Calculated properties

compound  space group  case  method  remark  result
InAs (indium arsenide)  F-43m  Tl substituting for In at an intrinsic stacking fault (ISF) on (111), charge state 0  r2SCAN (VASP)  not checked against measurements  ΔE_seg (site adjacent to the fault plane, nearest position, negative = segregation favored) 0.008 eV; segregation energy at the lowest-energy site near the fault (negative = bound) 0.000 eV; change in the fault energy per 1% of sites (of the In sites, estimated for a dilute random solution) 0.2 mJ/m²
Cl in place of one Si atom in the top plane of the Co/Si-terminated CoSi(100) surface  -  Cl relaxes off the site  BEEF-vdW on rescaled rev-vdW-DF2 geometries  the same calculation in rev-vdW-DF2 missed its lab check on pure metals; reference state: run without spin, though it may be magnetic  impurity segregation energy, E(this site) − E(same site type 4.4 Å deep) -4.71 eV
Ru  P63/mmc  Y on Ru's site at the I2 stacking fault on (0001)  PBEsol on r2SCAN geometries  not checked against measurements; the reference site may not be converged  ΔE_seg (site adjacent to the fault plane, nearest position, negative = segregation favored) -0.945 eV
Mo (molybdenum)  Im-3m  indium on the molybdenum sublattice at the γus configuration for (112) slip by 1/2[11-1]  RPBE on r2SCAN geometries  not checked against measurements  ΔE_seg (site adjacent to the fault plane, nearest position, negative = segregation favored) -0.734 eV
Si-terminated IrSi(011) slab with Ru substituted at one Si site 1.5 Å below the surface  -  unit cell with b < a < c  BEEF-vdW on rescaled rev-vdW-DF2 geometries  the same calculation in rev-vdW-DF2 missed its lab check on pure metals; a whole plane shifted sideways, so it may depend on the slab's size; reference state: a whole plane shifted sideways, so it may depend on the slab's size  impurity segregation energy, E(this site) − E(same site type 4.5 Å deep) -0.41 eV
W (tungsten)  Im-3m  Ga substituting for W at the (112) coherent twin boundary  r2SCAN  not checked against measurements  ΔE_seg (site adjacent to the fault plane, nearest position, negative = segregation favored) 0.040 eV; segregation energy at the lowest-energy site near the fault (negative = bound) -0.350 eV
ZnO (zinc oxide)  P6₃mc  substitutional Mg solute on the Zn site at the (0001) growth fault (I1), charge state 0  HSE06 on r2SCAN geometries  not checked against measurements  ΔE_seg (site adjacent to the fault plane, nearest position, negative = segregation favored) 0.006 eV; segregation energy at the lowest-energy site near the fault (negative = bound) 0.000 eV
Re  P63/mmc  Ag on Re's site at the I2 stacking fault on (0001)  RPBE on r2SCAN geometries  not checked against measurements  ΔE_seg (site adjacent to the fault plane, nearest position, negative = segregation favored) 0.086 eV; segregation energy at the lowest-energy site near the fault (negative = bound) 0.024 eV
SiC  P63mc  V on Si's site at the quadruple Shockley stacking fault (4,4) on (0001), 4H polytype, Zhdanov numbers counted towards the Si face, charge +1  HSE06 on r2SCAN geometries (VASP)  not checked against measurements; uncertain by about 0.01 eV from the potential step across the fault  energy change on moving the guest from a bulk cubic site on its lower-energy side of the polar fault to the site nearest the fault plane (negative if bound) 0.109 eV; energy change on moving the guest from a bulk cubic site on its lower-energy side of the polar fault to the lowest-energy site near the fault (negative if bound) 0.072 eV
Ge  Fd-3m  B on Ge's site at the intrinsic stacking fault on (111), charge 0, with its carrier, as in a heavily doped crystal  HSE06 on r2SCAN geometries (VASP)  not checked against measurements; the cell has little or no gap  ΔE_seg (site adjacent to the fault plane, nearest position, negative = segregation favored) 0.030 eV; segregation energy at the lowest-energy site near the fault (negative = bound) -0.016 eV
Cu (copper)  Fm-3m  lanthanum on the copper sublattice at the γus configuration for (110) slip by 1/2[1-10]  PBEsol on r2SCAN geometries  not checked against measurements; the reference site may not be converged  ΔE_seg (site adjacent to the fault plane, nearest position, negative = segregation favored) -0.935 eV
Rh  Fm-3m  Cd on Rh's site at the top of the slip by 1/6[11-2] on (111)  PBEsol on r2SCAN geometries  not checked against measurements  ΔE_seg (site adjacent to the fault plane, nearest position, negative = segregation favored) -0.212 eV